Calculated properties

The H_{i}–O_{i} pair in HfO2 (space group Pca21) (charge -3, C1 symmetry) was studied in PBEsol at r2SCAN's lattice, where its smallest bond length r(H–Hf) at the defect centre (96-site cell, one-point Brillouin-zone sampling) equals 1.925 angstrom and its average O–Hf bond length (3 bonds of the defect O, 96-site supercell, single k-point) equals 2.067 angstrom.
Within HSE06 at r2SCAN's lattice, S on O's site next to Zn on Ga's site in beta-Ga2O3 (space group C2/m) (charge +3, at a 6-fold site of Ga and a 4-fold site of O, C1 but nearly Cs symmetry, local vibrational mode: the highest of 2) (remark: its lab check passed, but had no case like this) is found to have an ω_harm of 952 cm⁻¹.
The band of the Mo-O stretch of O bonded to Mo (one mode per cell) at the reacting site before the step O-MoOCl3* + H → O-MoOCl2* + HCl (earlier: MoOCl4 binds at O-H and loses Cl as HCl) on α-cristobalite SiO2(101) surface with 4.9 single silanol groups per nm² (1.6 nm² cell) was studied in PBEsol (remark: not checked against measurements), where its IR intensity per cell from the dynamic dipole normal to the surface equals 11 km/mol.
A surface O atom (bonded to H and Zn; accepting an H bond from O; 0.6 Å above the adsorbate-free surface's top heavy atom) beside the adsorbed product of the step O-SnMe3* + H2O → O-SnMe2(OH)* + CH4 (earlier: SnMe4 binds at O-H and loses Me as CH4) on hydroxylated wurtzite ZnO(0001), with 5.6 bridging OH per nm² (coverage 0.92 per nm²) was studied in r2SCAN ΔSCF on r2SCAN+rVV10 geometries (remark: its lab check passed, but had no case like this; the slab has an unscreened polarization field; the product may have lower forms), where its O 1s XPS shift due to final-state effects, measured from the substrate's own peak equals 1.15 eV.
Within r2SCAN, Mg at the Si position complexed with vanadium at the Si position in 4H-SiC (4H polytype, charge -1, Cs symmetry, local vibrational mode: the highest of 5, mostly of atoms other than the defect's Mg) (remark: the structure may be metastable in r2SCAN; may lie within the host's longitudinal optical band) is found to have an ω_harm of 968 cm⁻¹.
An In atom (bonded to 6 O; 3.57 Å from the defect) at an O vacancy with one H 3.3 Å away (charge -1; as H on metal; the missing O was bonded to 2 Ga and 1 Zn; the metals nearest to the vacant site are Ga at 1.6 Å, In at 2.0 Å, Ga at 2.2 Å, Zn at 3.3 Å and In at 3.7 Å) in amorphous In-Ga-Zn oxide (In:Ga:Zn = 10:1:1) was studied in HSE06 on r2SCAN geometries (remark: such values missed their lab check, which had only other elements; a learned potential made the glass; it may ionize in a larger cell; metals trap two of the electrons, and in HSE06 such forms are almost never as stable as charge +1; includes a lasting rearrangement of the glass), where its C_Q (e²qQ/h) of ¹¹⁵In equals 155 MHz.
Within rev-vdW-DF2//r2SCAN+rVV10, the ligand transfer O* + BF3 → O-BF2* + F*, which hands F to a top Zr atom (originally bonded to 6 O) on clean (-111) facet of m-ZrO2 (1.33 nm² cell) (remark: not checked against measurements) is found to have an adsorption energy of the reactant in the initial state, negative when bound of -2.10 eV.
A freestanding 0.93-nm-thick (0001)-oriented thin film of Ti (space group P63/mmc) (4 atomic layers) was studied in RPBE on rescaled r2SCAN geometries (remark: the relaxation wasn't fully converged; functionals differ widely on its moments), where its largest local magnetic moment on any atom equals 0.67 μ_B, its lowest signed atom-resolved magnetic moment (positive along the largest moment) equals -0.11 μ_B and its signed sum of atomic magnetic moments in the 4-atom cell equals 1.12 μ_B.
the reaction Ru(C6H6)(chd)* → Ru(cyclo[CCHCHCHCHCH])(chd)* + H* on Ru(10-15) precovered with 1.2 chd per nm² (1.69 nm² cell, chd: 1,3-cyclohexadiene) was studied in rev-vdW-DF2 (remark: this method missed its lab check on clean surfaces' barriers; an adsorbate's ring lies on the surface, and has nearly left its metal), where its barrier height from the adsorbed reactant to the transition state equals 0.67 eV.
Within DD-PBE0 on HSE06 geometries, the Sc_{Ga}–N_{i} pair in α-GaN (charge 0, spin 1/2, about C1 symmetry, nucleus: Ga with 4 N at 1.84 to 1.93 Å, 1.84 Å from the atom with the most spin) is found to have a ⁶⁹Ga quadrupole coupling constant of 10.9 MHz and an integrated spin magnetization in the atom's Voronoi volume of 0.000 electrons.
Within RPBE on r2SCAN+rVV10 geometries, one Au adatom on 4% biaxially tensile-strained free-standing monolayer 1H-MoS2 with two S vacancies, one on each face, as near as they can be (remark: the same calculation in r2SCAN+rVV10 missed its lab check) is found to have a −ΔE_ads at the most stable site, relative to the free atom of 2.37 eV, an energy at the top of the pass-through barrier, relative to the atom far from the sheet of -0.78 eV, an energy at the most stable site relative to an adatom on the pristine sheet of -1.98 eV and an energy change from an adatom on the pristine sheet to the transition state for crossing the sheet of -0.40 eV.
Within RPBE//rev-vdW-DF2, the elementary step CH3CH2OH* → CH3CH2O* + H* on (CH3)3CN-covered Mo(110) with 2.9 preadsorbed (CH3)3CN per nm² (1.75 nm² cell) (remark: any barrier to entering the layer is left out) is found to have a transition-state energy referenced to the vapor-phase reactant of 1.13 eV.
An O atom (bonded to 4 In; 2.44 Å from the defect) at an O vacancy (charge +2; the missing O was bonded to 3 In and 1 Ga; nearest metals Ga at 1.8 Å, In at 2.1 Å, In at 2.1 Å, In at 2.6 Å and Ga at 3.8 Å) in a-In-Ga-O (cation ratio In:Ga = 2:1) was studied in HSE06 on r2SCAN geometries (remark: such values missed their lab check; a learned potential made the glass; includes a lasting rearrangement of the glass), where its C_Q(¹⁷O) equals -1.81 MHz.
Within RPBE ΔSCF on r2SCAN+rVV10 geometries, a C atom (in C5H12AlO; bonded to 3 H and C, and to Ta of the surface) of reacted AlMe2(OiPr) (split into C5H12AlO (on Ta) and H (on Ta)) on bare Ta(110) (coverage 0.81 per nm²) (remark: its lab check passed, but had no case like this; other products may be lower) is found to have a C 1s core-level binding energy relative to EF (calibrated against one experimental peak) of 284.70 eV.
[Sn(C2O4)(OH)]⁻(aq) (distorted trigonal pyramidal, singlet, ligand bound by 2 carboxyl O; ligand, in any protonation state: oxalate) was studied in ωB97M-V/SMD//B3LYP-D4 with no outer waters, where its highest occupied molecular orbital (HOMO) energy equals -9.289 eV, its lowest unoccupied molecular orbital (LUMO) energy (state may be diffuse) equals 0.807 eV, its solvation free energy (continuum model) equals -283.3 kJ/mol and its electric dipole moment with respect to the center of mass equals 15.52 D.
Within r2SCAN, non-polar orthorhombic (Pbcn) HfO2 with S on 6.25% of the anion sites (stress-free, Hf32O60S4 cell) (remark: not checked against measurements) is found to have a total energy relative to the ferroelectric orthorhombic phase (Pca21) of -34.5 meV per formula unit.
Within PBEsol, Nb_2 cluster adsorbed on Ag(111) (lowest form found, unreacted with the surface) (remark: the same calculation in r2SCAN+rVV10 missed its lab check) is found to have an energy gain per atom on clustering of isolated adatoms (positive if clustering is favorable) of 1.85 eV, a ΔE for detaching one adatom to infinite separation on the surface of 3.71 eV and a ΔE per atom relative to bulk metal of 2.76 eV.
the step cyclo[CH2CH2CH2CHCH]* → cyclo[CH2CH2CHCHCH]* + H* on silicon-terminated HfSi(210) (axes b < c < a) was studied in rev-vdW-DF2 (remark: this method missed its lab check), where its barrier height from the adsorbed reactant to the transition state equals 0.84 eV and its transition-state energy referenced to the vapor-phase reactant equals -0.11 eV.
Within r2SCAN ΔSCF on r2SCAN+rVV10 geometries, a C atom (in C8H24N4Ta; bonded to 3 H and N; C-N 1.47 Å; one of 6 alike) of the adsorbed product of the step Ta(NMe2)5 → Ta(NMe2)4* + NMe2* on bare anatase TiO2(101) (coverage 0.86 per nm²) (remark: its lab check passed, but had no case like this; the product may have lower forms) is found to have a C 1s binding energy (referenced to the vacuum level of the adsorbate-free surface, calibrated to one measured line) of 290.75 eV.
an adsorbed aluminum cluster of 4 atoms on clean InP(110) (lowest form found, unreacted with the surface) was studied in PBEsol (remark: the same calculation in r2SCAN+rVV10 missed its lab check; may include a change of the surface itself; the intact adatom is only metastable; rests on an intact structure that is metastable against reacting with the surface; the flat form isn't level), where its energy gain per atom on clustering of isolated adatoms (positive if clustering is favorable) equals 0.43 eV and its ΔE for detaching one adatom to infinite separation on the surface equals 0.81 eV.
A Ga atom (neighbours O at 1.83, 1.84, 1.86 and 1.87 Å; nearest metal Ga at 3.06 Å; 2.59 Å from the defect) at interstitial H (charge 0; as unbonded H; nearest metals Zn at 2.4 Å, Ga at 2.6 Å, Ga at 2.7 Å, Ga at 2.7 Å and Ga at 2.8 Å) in a-Ga-Zn-O (cation ratio Ga:Zn = 5:1) was studied in r2SCAN (remark: a learned potential made the glass; this form is never the stable one in HSE06), where its integrated s spin density within the atom's PAW sphere equals -0.002 electrons, its p-projected spin density integrated over the atomic PAW sphere equals -0.003 electrons and its local d spin magnetization in the PAW sphere equals 0.001 electrons.
tetragonal (P42/nmc) ZrO2 with Ga on 6.25% of the cation sites and compensating vacancies on 1.56% of the O sites (clamped to the polar phase's (111) plane at 0% biaxial strain, in its own lowest orientation, one quasi-random Zr30Ga2O63 cell) was studied in r2SCAN (remark: the same calculation in r2SCAN+rVV10 missed its lab check), where its energy difference from the polar Pca2_1 film, E − E_film(Pca2_1) equals 1.2 meV per formula unit.
Within a mean-field microkinetic model on r2SCAN+rVV10//rev-vdW-DF2 (worse than guessing on published processes), AB-type thermal ALD of MoSi2 on silicon-terminated hexagonal MoSi2(10-11) (A = MoOCl4, B = Si3H8) (doses: 10 Pa for 2 s then 100 Pa for 10 s, with 5 s purges) (remark: this model missed its lab check; some by-products' volatility is assumed; saturation is unsure, as dense layers rebuild the surface; no growth of MoSi2, with solid SiO2 favoured; that may be false, as this functional puts deposition too far uphill; the amount may depend on the film's assumed reach) is found to have a net areal density of Mo atoms added per cycle at 100 °C of 0.00 atoms/nm², a net areal density of Si atoms added per cycle at 100 °C of 0.00 atoms/nm², a net areal density of Mo atoms added per cycle at 200 °C of 0.00 atoms/nm², a net areal density of Si atoms added per cycle at 200 °C of 0.00 atoms/nm², a net areal density of Mo atoms added per cycle at 300 °C of -0.037 atoms/nm² and a net areal density of Si atoms added per cycle at 300 °C of -0.074 atoms/nm².
Within rev-vdW-DF2//r2SCAN+rVV10, the removal of one surface atom as CO(g) on diamond(111), with one H on each top C atom, after adsorbing 1.1 O per nm² (0.88 nm² cell) (remark: not checked against measurements; an upper bound) is found to have an energy required for removal at the least strongly held site found, any ligands being taken from the surface of 4.94 eV.
V_{Zr} in zircon (ZrSiO4) (net spin 0 μB at charge 0 and 1 μB at charge -1, in a metastable form at charge -1) was studied in HISS + one-dimensional multiphonon theory with HSE06 coupling (remark: a lower electronic state was found; one charge is never the lowest (negative U); the carrier changes its orbital on the way; one vibration describes it poorly; near or past the s-wave limit, so it only shows fast capture; such values missed their lab check badly, and real capture can be far faster), where its direct nonradiative multiphonon hole capture cross section at room temperature, initial charge state -1 equals 3.3e-13 cm².
Within ωB97M-V//ωB97X-D3(BJ), the association complex formed by SiH2I2 and Al(CH3)2Cl in the gas phase before they exchange ligands to yield SiHClI2 and AlH(CH3)2 (singlet) (remark: not checked against measurements) is found to have a H(298 K) − ΣH(free reactants, 298 K) of -31.8 kJ/mol.
Within binary-encounter-Bethe (BEB) theory on Hartree-Fock orbitals with an ωB97M-V threshold, gaseous Se(OiPr)2 (name: diisopropoxoselenium) (remark: not checked against measurements) is found to have an electron energy E_max at peak ionization cross section of 78 eV.
Within LAK on r2SCAN geometries, a hydroxyl's H at interstitial H (charge +1) in non-crystalline In–Ga–Zn oxide with [In]:[Ga]:[Zn] = 2:1:3 (remark: such values missed their lab check, which had only other elements; a learned potential made the glass; some sites include a lasting rearrangement of the glass) is found to have a size of the quadrupole coupling C_Q of ²H (mean over the 5 sites where its O is bonded to 1 In, 1 Ga and 1 Zn) of 0.247 MHz, an absolute ²H quadrupole coupling constant C_Q, averaged over the 5 sites where the attached O is coordinated by 1 In and 2 Zn of 0.199 MHz and a size of the quadrupole coupling C_Q of ²H, mean over the 5 sites where its O is bonded to 3 Zn of 0.227 MHz.
Within r2SCAN+rVV10, B3-type AlN with cation-site occupancies of 4.17% Be and 4.17% Zr (stress-free, one quasi-random Al44Be2Zr2N48 cell) is found to have a mean net Bader charge of Al of 2.49 e, a mean net Bader charge of Zr of 2.27 e, a mean net Bader charge of Be of 1.73 e and a mean net Bader charge of N of -2.45 e.
Within r2SCAN+rVV10, an orthorhombic (Pca2_1) HfO2(001) ferroelectric capacitor with Ir(110) electrodes at zero bias (8 cation planes thick, fcc Ir strained to fit the film, abrupt single-domain model, polarization counted from cubic fluorite, polarized from bottom to top, with one O moved from the film's outermost layer into the electrode at the top interface, one per 79 Å², neutral cell, planes counted from the interface that the polarization points away from) (remark: not checked against measurements; an electrode reconstructed; the defect may be spread over several sites) is found to have an average cation Bader charge in cation layer 7 of 2.65 e and an average cation Bader charge in cation layer 8 of 2.41 e.
An O atom (neighbours Ga at 1.85 Å (which has 5 O), Ga at 1.95 Å (6 O), In at 2.16 Å (5 O)) in amorphous In-Ga-Zn oxide (In:Ga:Zn = 3:1:1) (defect-free, quenched sample 8, 1 eV broadening, energy scale calibrated to ZnO's measured peak) was studied in LAK with a full core hole on r2SCAN geometries (remark: not checked against measurements; a learned potential made the glass), where its X-ray absorption cross-section σ at O K-edge peak 1 of 4 equals 0.98 Mb, its O K-edge XAS peak cross-section (peak 2 of 4) equals 0.73 Mb, its O K-edge XANES peak cross-section (peak 3 of 4) equals 0.60 Mb and its peak absorption cross section σ_peak at the oxygen K edge (4th peak out of 4) equals 0.64 Mb.
Within HSE06, Sb_{La} in hexagonal La2O3 (charge +1, spin 1/2, about C3v symmetry, nucleus: La with 7 O at 2.38 to 2.78 Å, 5.3 Å from the atom with the most spin, mean of 3 alike) (remark: this charge is never the stable one; the isotropic part lacks core polarization) is found to have an isotropic hyperfine constant a_iso of ¹³⁹La of 6.49 MHz and a lanthanum-139 axial hyperfine parameter b (with A∥ = a + 2b) of 0.20 MHz.